First-principles data

According to DFT (r2SCAN), Rh2Sn6Ge (P-3m1) has an atomic volume of 24.5 Å3/atom.
According to DFT (r2SCAN), Cu2ZrGeO6 (P-1) has an atomic volume of 10.5 Å3/atom.
At the DFT (r2SCAN) level, triclinic LaMg2GaO5 (P1, triclinic) shows an atomic volume of 11.1 Å3/atom.
According to DFT (r2SCAN), monoclinic Li2Y2FeS5 (P21/m, monoclinic) has an atomic volume of 20.3 Å3/atom.
According to DFT (r2SCAN), Ca3P2 (P-3m1) has an atomic volume of 26.5 Å3/atom.
According to r2SCAN+U, NiAl3O6 (P1) has an atomic volume of 8.7 Å3/atom.
At the r2SCAN+U level, monoclinic V2MoO5 (P2/c, monoclinic) shows an atomic volume of 10.9 Å3/atom.
According to r2SCAN+U, triclinic Na3CoO(CO3)2 (P-1, triclinic) has an atomic volume of 11.8 Å3/atom.
At the DFT (r2SCAN) level, SrFe6Sb (P-1) shows an atomic volume of 17.8 Å3/atom.
At the r2SCAN+rVV10 level, orthorhombic Sn2GeO6 (Pbcn, orthorhombic) shows an atomic volume of 10.8 Å3/atom.
According to r2SCAN+rVV10, monoclinic Mn2Sc2Se5 (C2/m, monoclinic) has an atomic volume of 22.1 Å3/atom.
According to DFT (r2SCAN), hexagonal vanadium monoarsenide (VAs) (P63/mmc, hexagonal) has an atomic volume of 16.7 Å3/atom.